hydrogenated amorphous silicon nitride (SiN:H) with 20% H (modelled as Si44N62H26), reaction Si-H + NH3 → Si-NH2 + H2 of one molecule with one Si-H bond, at one 1.48 Å bond picked as typical, with the attacked Si bonded to H at 1.48, N at 1.73, N at 1.74 and N at 1.81 Å, and the leaving H to 1 Si
functional: rev-vdW-DF2 on r2SCAN+rVV10 geometries
remark: barely checked against measurements; the glass is a bond-switching model; probably about 0.2 eV too low, to judge by coupled cluster on molecules
activation barrier (from the molecule's lowest state beside the bond): 1.86 eV

an adlayer of SiH on Mo(111), 1.2 nm² cell
functional: r2SCAN+rVV10//rev-vdW-DF2
remark: lies above a mixture of thinner and denser layers in rev-vdW-DF2
mean formation energy per adsorbate (3.3 per nm², against SiH4(g) and H2(g)): -2.43 eV

a vacancy of Se beside a vacancy of Se across the layer in free-standing monolayer 1T-HfSe2
functional: rev-vdW-DF2
remark: depends on the cell's size; not checked against measurements
formation energy when neutral (from solid Se): 6.10 eV
formation energy when neutral (Hf-rich): 2.28 eV
formation energy when neutral (Se-rich): 6.10 eV

Li4RhH5 in I4/mmm, r2SCAN structure
functional: LAK + Boltzmann transport with a constant mean free path
remark: the same calculation in r2SCAN missed its lab check
ordinary weak-field Hall coefficient at 295 K (negative if electron-like) (field along a): -0.026 ×10⁻¹⁰ m³/C
ordinary weak-field Hall coefficient at 295 K (negative if electron-like) (field along c): -6.21 ×10⁻¹⁰ m³/C
ordinary weak-field Hall coefficient at 295 K (negative if electron-like) (averaged over directions): -2.09 ×10⁻¹⁰ m³/C

hexagonal indium nitride, P<sub>In</sub>, defects of charge +2, no scattering by free electrons or holes, mean over crystal directions
functional: r2SCAN + T-matrix and Boltzmann transport
remark: this method missed its lab check on dopants that give free carriers; the defect's scattering is probably a little low
threshold defect concentration (lowering the lattice thermal conductivity at 300 K by 10%): 4.4e+18 cm⁻³
threshold defect concentration (lowering the lattice thermal conductivity at 300 K by 50%): 8.2e+19 cm⁻³

RuO<sub>4</sub> on clean AlN(10-10), molecular adsorption, coverage 1.08 nm⁻²
functional: HSE06-D3//r2SCAN+rVV10
remark: not checked against measurements; partly dissociated, with a bond stretched by over 18%; the gap nearly closes, so it's sensitive to the cell and method
adsorption energy (negative if bound): -4.64 eV

LiNbO<sub>3</sub> (lithium niobate) in #161, isostructural with LiNbO<sub>3</sub>, stretched biaxially to equal strains in the (0001) plane, thickness free to change
functional: r2SCAN meta-GGA
remark: past the first instability in r2SCAN
volume change (at 6% biaxial strain): 9.5 %
volume change (at 8% biaxial strain): 13.4 %
volume change (at 8.5% biaxial strain): 14.4 %
volume change (at 9% biaxial strain): 15.7 %
volume change (at 10% biaxial strain): 18.0 %
volume change (at 12% biaxial strain): 23.3 %

antiparallel bilayer of WSi2N4 on MoSi2N4 in AbBcBbA CbBaBbC stacking, stacking notation starts at the bottom, capitals mark anions, common in-plane lattice imposed on the layers
functional: rev-vdW-DF2
remark: not checked against measurements; sensitive to the choice of valence shells
energy relative to AbBcBbA BaAcAaB stacking: 38.57 meV per unit cell
interlayer spacing between the facing atomic planes: 3.120 Å

CaPdAl in Pbcm, r2SCAN structure, axes c < a < b
functional: r2SCAN meta-GGA
product ρλ of resistivity and mean free path (constant mean free path, along a): 44.0 ×10⁻¹⁶ Ω m²
product ρλ of resistivity and mean free path (constant mean free path, along b): 13.6 ×10⁻¹⁶ Ω m²
product ρλ of resistivity and mean free path (constant mean free path, along c): 21.0 ×10⁻¹⁶ Ω m²
product ρλ of resistivity and mean free path (constant mean free path, from the conductivity's mean over directions): 20.9 ×10⁻¹⁶ Ω m²

SiMe3(OMe) adsorbed on bare β-Mo2N(001), molecular adsorption, coverage 0.69 nm⁻²
functional: rev-vdW-DF2
remark: the same calculation in r2SCAN+rVV10 missed its lab check; the surface is metastable, as it has a lower form
adsorption energy (negative if bound): -1.09 eV

organosilicate glass (SiCOH) with two methyl groups to three Si (modelled as Si27C18O45H54), reaction Si-O + HBr → Si-Br + H-O of one molecule with one Si-O bond, at one 1.62 Å bond picked as typical, with the attacked Si bonded to 3 O and 1 C, and the leaving O to 2 Si at an angle of 150° to the bond
functional: transition-state theory on r2SCAN+rVV10
remark: not checked against measurements; the glass is a bond-switching model; rough, as the saddle's unstable mode wasn't resolved; no tunnelling or back reaction
log10 of the prefactor in s⁻¹ (including the zero-point term, 900 °C): 11.1

amorphous Si<sub>3</sub>N<sub>4</sub>, surface groups: 4.3 NH<sub>2</sub>/nm² + 4.3 NH/nm², reaction WCl5 → WCl5* (in which the surface's Si-N bond parts), 1.16 nm² supercell
functional: optB88-vdW//r2SCAN+rVV10
remark: r2SCAN+rVV10 missed its lab check on barriers; includes a surface proton's move; its edge-sharing tetrahedra may be unusually reactive; one patch of a glass that a learned potential made; the slab has a lower form
activation barrier (from the adsorbed state): 1.14 eV

one W atom on free-standing monolayer 1H-WSe2 with a vacancy of one W and three of its Se neighbours (cut from the upper face)
functional: HSE06+rVV10 on r2SCAN+rVV10 geometries
remark: the same calculation in r2SCAN+rVV10 missed its lab check
binding energy (at its deepest site, against the free atom, positive if bound): 8.80 eV
energy relative to the free atom (at the transition state for passing through): -7.35 eV
energy relative to an adatom on the pristine sheet (at its deepest site): -7.63 eV
energy relative to an adatom on the pristine sheet (at the transition state for passing through): -6.18 eV

amorphous silicon oxycarbide with 9% C and no H (modelled as Si42C10O64), one NH3 molecule, at one cell's lowest site, centred 2.38 Å from the nearest atom of the undisturbed glass, closest contact N to Si 1.97 Å
functional: rev-vdW-DF2 on r2SCAN+rVV10 geometries
remark: not checked against measurements; the glass is a bond-switching model; for the intact gas, which may also react with the glass
solution energy (from the free gas, negative if bound): -1.24 eV

gaseous TaS⁻, anion of: tantalum monosulfide
functional: ωB97M-V//ωB97X-D3(BJ)
remark: spin-contaminated
ground-state spin multiplicity: 3

gaseous MoH(CO)4, name: tetracarbonylhydridomolybdenum
functional: ωB97M-V//ωB97X-D3(BJ)
remark: not checked against measurements; spin-contaminated
vertical ionization energy: 7.78 eV